Calculated properties

PET-MAD-S 1.6 (machine-learned potential) gives PbCdTe2 in P-4m2 a lowest zone-centre optic mode frequency (negative when imaginary) of 20.95 cm^-1.